Simulation summary

| Compound | Symmetry | System | Theory | Result |
|---|---|---|---|---|
| HfTa<sub>2</sub>Se<sub>6</sub> | C2/m, #12 | - | DFT-r2SCAN | density 7.74 g/cm³; decomposition energy (negative if stable) 45 meV atom⁻¹; cohesive energy 5.26 eV atom⁻¹; N(E<sub>F</sub>) 0.52 per eV per atom |
| Hf3TaRu4 | P4/mmm | (214) surface | DFT-r2SCAN | E<sub>surf</sub> 2.6 J/m² |
| La<sub>3</sub>Zn<sub>3</sub>Ga<sub>2</sub> | Cmcm, #63 | - | DFT-r2SCAN | compression modulus 54 GPa |
| Ca<sub>3</sub>Ga<sub>3</sub>N<sub>5</sub> | P-1, #2 | - | DFT-r2SCAN | shear modulus G 51 GPa; Young's modulus 132 GPa |